the Ti-Ru-Ni-Al compound Ti₃Ru₄Ni₂Al₃ in P3̄m1, trigonal (P3̄m1 site ordering, fraction of unlike pairs = 33%) was studied in PET-OMat-S (machine-learned potential), where its relative energy taking the P3̄m1 atomic ordering with 67% unlike-species pairs as zero equals -0.377 meV atom⁻¹.